DFT results

Formula & Symmetry & Case & Theory & Remark & Result \\
\hline
In3AlAs2Sb2 & Pmm2 & - & PBEsol+D3(BJ) & doubtful: the k-points may have missed a band edge, or a crossing of bands & calculated energy gap between occupied and unoccupied states 0.103 eV \\
KAgF4 & I4/mcm & Au substituting for Ag, 1 in 4 & DFT-LDA & - & calculated energy gap between occupied and unoccupied states 1.418 eV \\
La3CrAlS7 & P6_3 & neutral sulfur vacancy (V(S)) (site 2 of 3), 24-site supercell & HSE06 hybrid DFT & - & calculated energy gap between occupied and unoccupied states 0.759 eV; total spin magnetic moment of the cell 8 Bohr magnetons; maximum site-projected spin moment 3.930 Bohr magnetons \\
Ba2AuInO4 & P4/mmm & cobalt replacing gold (Co(Au)), 1 in every 4 substituted & DD-r2SCANH & - & calculated energy gap between occupied and unoccupied states 2.790 eV; total spin magnetic moment of the cell 2 Bohr magnetons; maximum site-projected spin moment 1.930 Bohr magnetons \\